Calculated properties

* Au3LiNa2 (P63/mmc, No. 194), point defect Ag_Na, 1 in 12: PET-OMAD-S (machine-learned potential) substitution energy 0.60 eV